{"compound": "Ga2O3 (amorphous)", "system": "O atom (bonded to 3 Ga; 2.50 Å from the defect) at interstitial H (charge -1; as a hydroxyl; nearest metals Ga at 2.4 Å, Ga at 2.4 Å, Ga at 2.5 Å, Ga at 3.0 Å and Ga at 3.2 Å)", "method": "LAK on r2SCAN geometries", "remark": "such values missed their lab check; a learned potential made the glass; metals trap two of the electrons", "nuclear quadrupole coupling constant C_Q of ¹⁷O [MHz]": 3.80}
{"compound": "fluorinated monoclinic ZrO2(-111), with 18.0 F per nm²", "system": "band of the Zr-F stretch of F bonded to two Zr (mixed with the antisymmetric Zr-F stretch of F bonded to three Zr; the lower in wavenumber of 2 such; 3 modes per cell), 1.3 nm² cell", "method": "DFT-PBEsol", "remark": "not checked against measurements; less sure, as it couples to atoms that were held", "out-of-plane IR intensity per cell [km/mol]": 5.4}
{"compound": "CHCHC* → CHC* + CH* on Si-terminated Mo5Si3(110)", "method": "harmonic transition-state theory on optB88-vdW//rev-vdW-DF2", "remark": "the same calculation in rev-vdW-DF2 missed its lab check on barriers", "200 °C forward rate constant, log10(k/s⁻¹)": 4.7, "300 °C forward rate constant, log10(k/s⁻¹)": 6.2, "400 °C forward rate constant, log10(k/s⁻¹)": 7.2, "log10(k_rev/s⁻¹) at 300 °C, per site at unit coverages": 5.1}
{"compound": "oxygen vacancy near the HfSiO4/Si(001) interface", "system": "2.7 Å into the amorphous HfSiO4 from interface 1, the upper (001) face of Si against HfSiO4, total charge +1, reaction: H in the O vacancy → the vacancy + H on a nearby anion", "method": "DFT-HSE06", "remark": "one path at one site in one model; the products have a lower arrangement; not checked against measurements", "activation energy of the reverse reaction [eV]": 0.14, "reaction energy ΔEr (EFS − EIS) [eV]": 1.60}
{"compound": "gallium mononitride", "space_group": "P63mc", "system": "N PKA, wurtzite structure, bonded to 4 Ga, 192-atom cell at 0 K, kicked about 3° off [000-1], 3° from pointing at a bonded neighbour, on a line that passes 0.1 Å from the Ga atom 1.9 Å ahead", "method": "r2SCAN molecular dynamics", "remark": "not checked against measurements; the pseudopotentials are a few % off in the closest collision; from the kinematics of one head-on collision with a free atom", "E_min of H ions to transfer Ed (any surviving defect) [eV]": 283, "E_min of He ions to transfer Ed (any surviving defect) [eV]": 102, "E_min of B ions to transfer Ed (any surviving defect) [eV]": 72.0, "E_min of F ions to transfer Ed (any surviving defect) [eV]": 72.5, "E_min of Ar ions to transfer Ed (any surviving defect) [eV]": 92.1, "E_min of As ions to transfer Ed (any surviving defect) [eV]": 133}
{"compound": "InAlP2", "space_group": "P-4m2", "system": "Sb atom occupying an In lattice site (Sb_In), with the pure elements as reservoirs", "method": "DFT-HSE06", "remark": "not checked against measurements", "defect formation energy at mid-gap [eV]": 2.35, "most stable charge state with the Fermi level at midgap [e]": 1, "E_f(q = +2, EF = E_VBM) [eV]": 0.22, "E_f(q = +1, EF = E_VBM) [eV]": 1.22, "E_f(q = 0, EF = E_VBM) [eV]": 2.57, "E_f(q = -1, EF = E_VBM) [eV]": 4.69}
{"compound": "reaction Ru(dmbd)(CO)3* → Ru(dmbd)(CO)2* + CO* on Ru(0001) precovered with 3.8 CO per nm²", "system": "1.59 nm² cell, dmbd: 2,3-dimethylbutadiene", "method": "optB88-vdW//rev-vdW-DF2", "remark": "the same calculation in rev-vdW-DF2 missed its lab check on clean surfaces' barriers", "TS energy vs. gas-phase reactant [eV]": -3.35}
{"compound": "interface-adjacent O vacancy for o-Hf0.5Zr0.5O2(100) on a-Al2O3", "system": "5.9 Å into the orthorhombic Hf0.5Zr0.5O2 from interface 1, total charge +1, reaction: H in the O vacancy → the vacancy + H on a nearby anion", "method": "DFT-HSE06", "remark": "one path at one site in one model; not checked against measurements", "ΔE‡ (forward) [eV]": 2.84, "activation energy of the reverse reaction [eV]": 0.06, "reaction energy ΔEr (EFS − EIS) [eV]": 2.77}
{"compound": "GaSb (F-43m) at a substitutional Tl doping level of 5.5×10²⁰ cm⁻³ (Ga-site dopant fraction x = 3.12%)", "system": "periodic array of neutral dopants, at the undoped r2SCAN+rVV10 lattice, no spin-orbit coupling", "method": "LAK on r2SCAN geometries", "remark": "not checked against measurements", "rms electron–impurity matrix element times supercell volume at momentum transfer 0.89 Å⁻¹, 0.14 eV from the band edge [eV Å³]": 13}
{"compound": "α-cristobalite SiO2(101) surface with 4.9 single silanol groups per nm²", "system": "band of the twist of CH2 bonded to C and Si (mixed with the rock of CH3 bonded to C; the higher in wavenumber of 2 such; one mode per cell) at the reacting site after the step O-H* + Si(nPr)Cl3 → O-Si(nPr)Cl2* + HCl, 1.6 nm² cell", "method": "rev-vdW-DF2", "remark": "not checked against measurements; the product may have lower forms", "out-of-plane IR intensity per cell [km/mol]": 0.3}
{"compound": "(100)-oriented Si slab with a 2×1 reconstruction and every dimer atom singly terminated by Cl", "system": "one impact of a neutral 25 eV Ne atom, incident along the normal, aimed at a point 0.1 Å from the highest Si atom, on a line that passes 0.75 Å from Cl 1.9 Å above the top and 0.10 Å from Si at the top, slab at 0 K, at the moment of the greatest force on the projectile", "method": "r2SCAN+rVV10 on r2SCAN geometries", "remark": "not checked against measurements; one trajectory, not a mean", "potential energy relative to the slab at rest and the projectile at infinity [eV]": 12.16}
{"compound": "Si2Cl6 adsorbed on germanium (100)-(2×1) with one OH and one H on every dimer, the OH groups lined up on the same side of the row", "system": "coverage 0.78 per nm², intact", "method": "r2SCAN+rVV10", "remark": "partly dissociated, with a bond stretched by over 18%", "min. d(Si–O), adsorbate Si to surface O [Å]": 1.71, "min. d(H···Cl), H-bond with surface O-H as the donor [Å]": 2.53, "largest Δd(Si-Cl) on adsorption [Å]": 0.429, "largest change in Si–Si bond distance upon adsorption [Å]": 0.016}
{"compound": "gas-phase reaction Cu(iPr-amd) → CuH + CH3CH(CH3)NC(CH3)NC(CH3)CH3", "system": "iPr-amd: N,N'-diisopropylacetamidinate", "method": "PBE0-D3(BJ)", "remark": "the same calculation in ωB97M-V missed its lab check on main-group barriers; the saddle lies below the separated products", "entropy change on activation at 298 K and 1 bar, one step [J/(mol K)]": -11}
{"compound": "perovskite SrZrO3 supercell of 8 formula units with 1 Zr replaced by Sr and 1 O removed", "system": "lowest arrangement found, stress-free, space group P1, pseudocubic axes a ≤ b ≤ c", "method": "DFT (LDA)", "remark": "not checked against measurements", "a [Å]": 4.059, "unit cell parameter b [Å]": 4.085, "lattice parameter c [Å]": 4.115, "cell volume per formula unit [Å3]": 68.23, "average cation–anion–cation bond angle between linked octahedra [°]": 152.6, "greatest deviation of any interaxial angle from 90° [°]": 0.8}
{"compound": "luzonite Ga3AlAs4", "space_group": "P-43m", "system": "interstitial B, an ordered alloy", "method": "DD-RSH-CAM", "d_min(B–Ga), q = +1 [Å]": 1.97, "d_min(B–As), q = -1 [Å]": 1.95}
{"compound": "CH4 adsorbed on the Al-terminated NiAl(100) surface", "method": "optB88-vdW//rev-vdW-DF2", "remark": "the same calculation in rev-vdW-DF2 missed its lab check", "E_ads (negative if bound) [eV]": -0.13}
{"compound": "monoclinic HfO2, space group P21/c, with Ba on 3.12% and Mo on 3.12% of cation sites", "system": "stress-free, one quasi-random Hf30BaMoO64 cell", "method": "r2SCAN+rVV10", "average clamped static dielectric constant": 18.9, "lowest principal static dielectric constant at constant strain": 15.4, "intermediate principal low-frequency dielectric constant at constant strain, ionic plus electronic": 19.9, "largest principal static relative permittivity ε^S": 21.5}
{"compound": "first intermediate of aqueous Si-N bond cleavage by H2O, assisted by H3PO4, in SiF3-NHSiF3 (silicon nitride cluster model)", "system": "3 further explicit waters, etchant at 1 mol/L, associative path; at this point: adduct", "method": "ωB97M-V/SMD//B3LYP-D4", "Wiberg bond order (WBO) of the silicon–nitrogen bond to the leaving group": 0.72, "IAO partial charge of the central Si [e]": 2.00, "net atomic charge of the leaving N from IAO population analysis [e]": -1.22, "WBI of the newly formed Si–O bond": 0.58}
{"compound": "gas-phase dissociative ionization e⁻ + VH(OEt)3 → V(OEt)3⁺ + H + 2 e⁻", "method": "B2GP-PLYP-D3(BJ)//ωB97X-D3(BJ)", "remark": "not checked against measurements", "thermodynamic threshold (T = 0 K) [eV]": 8.31}
{"compound": "(01-12) surface of α-AlF3 at its hexacoordinate site", "system": "reaction Al* + 3 F* + 2 N2H4(g) → Al vacancy + AlF3(N2H4)2(g) at a top Al atom (originally bonded to 6 F), 1.92 nm² cell", "method": "ωB97M-V//r2SCAN+rVV10", "remark": "not checked against measurements", "ΔE_rxn per atom removed (overall reaction) [eV]": 2.67}
{"compound": "MoCl4* → MoCl3* + Cl* on Mo(321) precovered with 10.8 O/nm²", "system": "1.11 nm² cell", "method": "harmonic transition-state theory on optB88-vdW//rev-vdW-DF2", "remark": "the same calculation in rev-vdW-DF2 missed its lab check on clean surfaces' barriers; the layer rearranges into a higher form than its reference, and a lower one may exist; it may split as it lands; may be too fast, as any rise to the separated fragments isn't counted", "200 °C forward rate constant, log10(k/s⁻¹)": 9.0, "300 °C forward rate constant, log10(k/s⁻¹)": 9.7, "400 °C forward rate constant, log10(k/s⁻¹)": 10.2}
{"compound": "a-InZnO (In:Zn = 2:1)", "system": "96 O atoms, defect-free, quenched sample 7", "method": "DFT-r2SCAN", "remark": "such values missed their lab check; a learned potential made the glass", "absolute oxygen-17 quadrupolar coupling C_Q averaged over all oxygen atoms [MHz]": 2.75, "mean absolute ¹⁷O quadrupolar coupling constant C_Q over the 20 sites coordinated by 3 metal atoms [MHz]": 4.07, "mean absolute ¹⁷O quadrupolar coupling constant C_Q over the 76 sites coordinated by 4 metal atoms [MHz]": 2.40}
{"compound": "Sb substituting for Si near the interface between Si4O5N2 and Si(001)", "system": "1.2 Å into the amorphous Si4O5N2 from interface 2, at a site bonded to 1 N + 3 O", "method": "DFT-HSE06", "remark": "one site in one model", "net spin moment, q = 0 [μB]": 1, "d_min of the Sb atom (bond to O, q = 0) [Å]": 2.033, "atomic charge of Sb in the intrinsic atomic orbital basis, charge state 0 [e]": 0.94, "largest Hirshfeld-projected spin on any one atom, an Sb atom, charge state 0 [μB]": 0.27}
{"compound": "ZrSiO4", "space_group": "I41/amd", "system": "Al on Si's site, charge 0, spin 1/2, about Cs symmetry, nucleus: Al with 4 O at 1.70 to 1.82 Å, part of the defect, 1.82 Å from the atom with the most spin", "method": "DFT-HSE06", "remark": "a lower, rearranged state exists", "spin density integrated over the atom's Voronoi cell [electrons]": -0.005, "local s-channel spin population (PAW-sphere projection) [electrons]": -0.003, "site-projected net spin of p character (PAW sphere) [electrons]": -0.006}
{"compound": "rutile SnO2", "space_group": "P42/mnm", "system": "Y on Sn's site, charge +1, spin 1, about C2v symmetry, nucleus: Sn with 6 O at 1.99 to 2.16 Å, 2.16 Å from the atom with the most spin, mean of 2 alike", "method": "r2SCAN on HSE06 geometries", "spin density integrated over the atom's Voronoi cell [electrons]": -0.008}
{"compound": "hexagonal La2O3", "space_group": "P-3m1", "system": "Y on La's site next to interstitial O, charge +2, at a 4-fold site of O, C1 symmetry, local vibrational mode: the highest of 2", "method": "DFT-r2SCAN", "remark": "the structure may be metastable in r2SCAN", "kinetic energy distribution (KED) fraction of the mode for O at 1.47 Å from the defect O (higher-share atom of 2)": 0.31, "fraction of the mode's kinetic energy on one of the two O atoms of the defect": 0.31, "E_kin(atom)/E_kin(mode) for O at 1.47 Å from the defect O (smaller ratio of 2 such atoms)": 0.19, "fraction of the mode's kinetic energy on the other of the two defect O atoms": 0.19, "angle between the c axis and the displacement of one of the two O atoms in the defect [°]": 56}
{"compound": "AlN(10-10) surface with every topmost Al capped by one NH2 and every topmost N by one H", "system": "surface N atom (bonded to Al, and to Ti of the adsorbate; accepting an H bond from N; 0.1 Å below the adsorbate-free surface's top heavy atom) beside the adsorbed product of the step N-H* + TiCl4 → N-TiCl3* + HCl, coverage 1.08 per nm²", "method": "PBEsol ΔSCF on r2SCAN+rVV10 geometries", "remark": "its lab check passed, but had no case like this; the product may have lower forms", "EB(N 1s) (adsorbate-free surface E_vac = 0, calibrated to one experimental line) [eV]": 399.47, "nitrogen 1s core-electron binding energy shift (ΔCEBE) from the same level in the substrate [eV]": -1.48}
{"compound": "a-InZnO (In:Zn = 5:1)", "system": "O atom (neighbours In at 2.06 Å (which has 6 O), In at 2.07 Å (6 O), In at 2.20 Å (6 O)), defect-free, quenched sample 3, 1 eV broadening, energy scale calibrated to ZnO's measured peak", "method": "LAK with a full core hole on r2SCAN geometries", "remark": "not checked against measurements; a learned potential made the glass", "σ_peak (O K-edge absorption, 1st of 2 peaks) [Mb]": 0.96, "peak absorption cross section at the oxygen K edge (2nd peak out of 2) [Mb]": 0.73}
{"compound": "Cu on In's site with added H near the interface of amorphous HfO2 on amorphous In2O3", "system": "3.2 Å into the amorphous In2O3 from interface 1", "method": "HISS", "remark": "one site in one model; a metastable level in HSE06; includes a wider rearrangement of the stack; involves a charge at which the stack's own anions bond to each other; its depth differs with its charge; not checked against measurements", "thermodynamic charge-state transition energy (+3/+2) measured from the valence band top of amorphous In2O3 [eV]": 1.75}
{"compound": "HfO2(-111) (monoclinic, fluorinated surface, 18.3 F/nm²)", "system": "reaction Hf(OCH3)4* → Hf vacancy + Hf(OCH3)4(g) at a top Hf atom (originally bonded to 6 F; already out on the surface, 6.3 Å from its lattice site), in a rebuilt form of the surface, 1.31 nm² cell", "method": "r2SCAN+rVV10", "remark": "not checked against measurements; includes a rearrangement of the surface; the surface has many rebuilt forms, and lower ones may exist; the surface is metastable, as it has a lower form", "desorption energy (E_des) of the etch product [eV]": 3.87}
{"compound": "Hf(cyclo[CCHCHCHCH])CpCl2 adsorbed on Hf/N-terminated HfN(100)", "method": "rev-vdW-DF2", "minimum bond length from adsorbed-species hafnium to surface nitrogen [Å]": 2.29, "shortest bond from adsorbate Hf to surface Hf [Å]": 3.10, "minimum bond length from adsorbed-species carbon to surface hafnium [Å]": 2.34, "minimum bond length from adsorbed-species chlorine to surface hafnium [Å]": 2.53, "longest intra-adsorbate Hf-C bond length [Å]": 2.55, "longest C–C bond in the adsorbed species [Å]": 1.46}
{"compound": "amorphous phase of In-Ga-Zn-O with 1:3:6 cation stoichiometry", "system": "O atom (bonded to 2 Ga and 1 Zn at 1.81 to 1.97 Å), defect-free, quenched sample 7", "method": "HSE06 on r2SCAN geometries", "remark": "such values missed their lab check; a learned potential made the glass", "nuclear quadrupole coupling constant C_Q of ¹⁷O [MHz]": 4.87}